First-principles data

- K2Pt3SnSe6 (R-3m): r2SCAN+rVV10 net magnetization 0.00 μB per atom